{"compound": "Ni2Si (dinickel silicide)", "space_group": "Pnma, orthorhombic", "system": "fluorine displaced off-center from the nickel lattice site, Ni 4c site with nearest-neighbor Si at 2.29 Å", "method": "DFT (PBEsol)", "remark": "not checked against measurements", "formation energy above that of the most favorable F site, at the Ni-rich extreme where the formation energy of a native defect falls to zero [eV]": 0.70, "formation energy above that of the most favorable F site, at the Si-rich extreme where the formation energy of a native defect falls to zero [eV]": 0.00, "ΔEf relative to the most stable F site (midpoint chemical potentials) [eV]": 0.00}
{"compound": "He + Sr system (two neutral atoms in free space)", "system": "pair energy minus the sum of the isolated-atom energies, lowest state found", "method": "scalar-relativistic LDA", "remark": "not checked against measurements", "two-body interaction energy at 0.3 Å separation [eV]": 682.1, "two-body interaction energy at 0.35 Å separation [eV]": 493.7, "two-body interaction energy at 0.4 Å separation [eV]": 366.7, "two-body interaction energy at 0.45 Å separation [eV]": 275.6, "two-body interaction energy at 0.5 Å separation [eV]": 208.9, "two-body interaction energy at 0.6 Å separation [eV]": 124.0}
{"compound": "AlH3Cl(ads) → AlH2Cl(ads) + H(ads) on Al-terminated γ-TiAl(110)", "method": "harmonic transition-state theory on RPBE//rev-vdW-DF2", "remark": "a bond is so stretched that an adsorbate may be little more than its pieces", "log10(kf/s⁻¹) at 200 °C": 11.5, "log10(kf/s⁻¹) at 300 °C": 11.8, "log10(kf/s⁻¹) at 400 °C": 12.0, "log10(k_rev/s⁻¹) at 300 °C, per site at unit coverages": 10.1}
{"compound": "clean Co(0001) vs. methylated amorphous SiO2 as a proxy for SiOCH, with Si-CH3 and OH densities of 2.8 and 1.4 nm⁻²", "system": "initial uptake of tricarbonyl(trimethylenemethane)ruthenium after the inhibitor bis(dimethylamino)dimethylsilane (100 Pa; a layer with a one-molecule gap in each cell wherever it stays, which leaves Co(0001) and SiOCH with none), precursor partial pressure 10 Pa", "method": "transition-state theory on r²SCAN+rVV10 (no better than guessing on published processes)", "remark": "this method missed its lab check on sticking probabilities; first steps on ideal surfaces, not a film's selectivity; one patch of a glass that a learned potential made; the slab may have a lower form; this approach missed its lab check on selectivity; uptake on Co(0001) may be too high; uptake on SiOCH may be too low", "log10 of the relative uptake rate on Co(0001) versus SiOCH at 150 °C": 11.0}
{"compound": "baddeleyite-type TiO2 with 5 Zr for Ti in 8 formula units", "system": "single quasirandom atomic arrangement, relaxed to σij = 0", "method": "r²SCAN+rVV10", "remark": "not checked against measurements; these methods wrongly put other TiO2 phases below rutile; the baddeleyite-type cell's phonons weren't tested", "E_rel (rutile reference) [meV per formula unit]": -92.3}
{"compound": "MoOI3 adspecies on the Si termination of tetragonal MoSi2(112)", "method": "optB88-vdW//rev-vdW-DF2", "remark": "the same calculation in rev-vdW-DF2 missed its lab check; some starts fell apart, so it may be short-lived", "adsorption energy E_ads (negative = bound) [eV]": -3.95, "formation energy w.r.t. Mo(s) + HI(g) + H2O(g) + H2(g) [eV]": -5.02}
{"compound": "bare Cu(111)", "system": "(diethylamino)trimethylsilane adsorbed, 0.88 nm² cell", "method": "r²SCAN+rVV10", "change in the surface-normal dipole moment per cell on adsorption, positive if its positive end is on the vacuum side [e Å]": 0.47, "ΔΦ_ads [eV]": -0.95, "ΔE_ZPE of adsorption [eV]": -0.04, "molar entropy of adsorption (harmonic) at 250 °C and 1 bar [J/(mol K)]": -182}
{"compound": "oxygen interstitial in low-density a-InGaZnO4 with a density of 5.53 g cm⁻³", "system": "at a site where it rests at charge 0 as a peroxide ion, with O bonded to Zn at 2.05 Å, Zn at 2.05 Å, Zn at 2.35 Å, and O bonded to Zn at 2.14 Å, In at 2.20 Å, In at 2.26 Å", "method": "HSE06 (relaxed in HSE06)", "remark": "a learned potential made the glass; not checked against measurements, and a related check on crystals missed; one site in one model", "effective correlation energy U [eV]": -0.44}
{"compound": "the reaction Mo(CH2CHCH2)Cp(CO)2* → Mo(CH2CHCH)Cp(CO)2* + H* on Mo(110) precovered with 1.7 CH2CHCH2 per nm²", "system": "1.75 nm² cell", "method": "optB88-vdW//rev-vdW-DF2", "remark": "the same calculation in rev-vdW-DF2 missed its lab check on clean surfaces' barriers", "ETS − E(gas-phase reactant) [eV]": -4.02, "coverage-induced shift of the transition-state energy from its clean-surface value, both relative to the gas phase [eV]": 0.08}
{"compound": "amorphous In-Ga-O with In:Ga = 2:1", "system": "O atom (bonded to 2 In and 1 Ga; 3.61 Å from the defect) at an O vacancy holding one H (charge +1; as H on metal; the missing O was bonded to 1 In and 2 Ga; nearest metals Ga at 2.1 Å, Ga at 2.5 Å, In at 3.1 Å, Ga at 3.2 Å and Ga at 3.6 Å)", "method": "HSE06 on r²SCAN geometries", "remark": "such values missed their lab check; a learned potential made the glass", "¹⁷O quadrupolar coupling constant C_Q [MHz]": 6.17}
{"compound": "Si(100)-(2×1), with one NH2 and one H on each dimer, and every NH2 on the same side of the row", "system": "reaction N-H* + AlMe3 → N-AlMe2* + CH4 (first ligand exchange), 1.18 nm² cell", "method": "rev-vdW-DF2//r²SCAN+rVV10", "remark": "r2SCAN+rVV10 missed its lab check on barriers", "E(TS) − E(adsorbed reactants) [eV]": 1.02, "E(TS) − E(separated reactants) [eV]": -0.25, "reverse barrier from the adsorbed products [eV]": 1.16}
{"compound": "the reaction MoCl4* + H* → MoCl3* + HCl* on Mo/N-terminated β-Mo2N(001)", "method": "RPBE//rev-vdW-DF2", "remark": "only an estimate, as no saddle converged", "Ea relative to separately adsorbed reactants [eV]": 2.61}
{"compound": "gas-phase reaction MoI4 + NH3 → MoI3(NH2) + HI", "method": "transition-state theory on r²SCAN-D4//PBE0-D3(BJ)", "remark": "not checked against measurements; the saddle lies below the separated products; the barrier from the reactants' complex may be much higher", "base-10 logarithm of the per-molecule reaction rate in s⁻¹ at 200 °C and p(co-reactant) = 100 Pa": -3.1, "base-10 logarithm of the per-molecule reaction rate in s⁻¹ at 300 °C and p(co-reactant) = 100 Pa": -2.0, "base-10 logarithm of the per-molecule reaction rate in s⁻¹ at 400 °C and p(co-reactant) = 100 Pa": -1.1}
{"compound": "Ru(0001) with one hcp-bound O atom per four top-layer Ru atoms (2×2 periodicity)", "system": "Cl atom (bonded to Zr, and to Ru of the surface; one of 2 alike) of intact adsorbed ZrCl4, adsorbed at an areal density of 0.99/nm²", "method": "PBEsol ΔSCF on r²SCAN+rVV10 geometries", "remark": "its lab check passed, but had no case like this", "Cl 2p3/2 binding energy (referenced to the Fermi level, calibrated to one measured line) [eV]": 198.54}
{"compound": "H interstitial in amorphous In-Ga-O (In:Ga = 1:2)", "system": "sample #5 (180 atoms), Fermi level at the CBM, relative to ½H2", "method": "hybrid DFT (HSE06)", "remark": "a learned potential made the glass; not checked against measurements; includes a lasting rearrangement of the glass", "defect formation energy at the lowest-energy site (q = -1, OH beside two trapped electrons) [eV]": 0.11}
{"compound": "wurtzite GaN with Li on 8.33% of the cation sites and Ta on 8.33% of the cation sites", "system": "stress-free, one quasi-random Ga40Li4Ta4N48 cell", "method": "DFT-LDA", "remark": "the same calculation in HSE06 missed its lab check", "calculated bandgap energy (counting any defect levels) [eV]": 1.04}